Computed values

AlSi3C3N in P3m1 by MPB, on r2SCAN with the gap of HSE06 -> short-wavelength limit of anomalous group-velocity dispersion in a waveguide 507 nm
MoSe2 in R3m by MPB, on r2SCAN with the gap of HSE06 (remark: the shortest wavelength that was tried) -> short-wavelength limit of anomalous group-velocity dispersion in a waveguide 1208 nm
AlSiS3 in P-1 by MPB, on r2SCAN with the gap of HSE06 -> short-wavelength limit of anomalous group-velocity dispersion in a waveguide 645 nm
Sc11Nb3O24 in P1 by MPB, on r2SCAN with the gap of HSE06 -> short-wavelength limit of anomalous group-velocity dispersion in a waveguide 591 nm
CuN3 in I4_1/amd by MPB, on r2SCAN+rVV10 with the gap of HSE06 -> short-wavelength limit of anomalous group-velocity dispersion in a waveguide 820 nm
2H-WS2 in P6_3/mmc by r2SCAN+D4 with the gap of HSE06 (remark: the shortest wavelength that was tried) -> short-wavelength limit of anomalous group-velocity dispersion in a waveguide 860 nm
CdBe2Te3 in Cmc2_1 by MPB, on r2SCAN+rVV10 with the gap of HSE06 -> short-wavelength limit of anomalous group-velocity dispersion in a waveguide 683 nm
TiSn7O16 in Immm by MPB, on r2SCAN with the gap of HSE06 -> short-wavelength limit of anomalous group-velocity dispersion in a waveguide 631 nm
LaBiMgSiO6 in P2_1 by MPB, on r2SCAN with the gap of HSE06 -> short-wavelength limit of anomalous group-velocity dispersion in a waveguide 589 nm
LiLa2NbO6 in P2_1/c by MPB, on r2SCAN with the gap of HSE06 -> short-wavelength limit of anomalous group-velocity dispersion in a waveguide 586 nm
HfSiO4 in I4_1/amd by MPB, on r2SCAN with the gap of HSE06 -> short-wavelength limit of anomalous group-velocity dispersion in a waveguide 505 nm
ordered Hf0.5Ti0.5O2 in I4_1/a by MPB, on r2SCAN with the gap of HSE06 -> short-wavelength limit of anomalous group-velocity dispersion in a waveguide 549 nm
Ca2ThGeMo2O12 in I4_1/a by MPB, on r2SCAN with the gap of HSE06 -> short-wavelength limit of anomalous group-velocity dispersion in a waveguide 622 nm
CdI2-type SiS2 in P-3m1 by MPB, on r2SCAN with the gap of HSE06 (remark: the shortest wavelength that was tried) -> short-wavelength limit of anomalous group-velocity dispersion in a waveguide 619 nm
Sr3Ga2O6 in I4/mmm by MPB, on r2SCAN with the gap of HSE06 -> short-wavelength limit of anomalous group-velocity dispersion in a waveguide 732 nm
Ca3Hf2Ge2Mo3O20 in C2/c by MPB, on r2SCAN with the gap of HSE06 -> short-wavelength limit of anomalous group-velocity dispersion in a waveguide 589 nm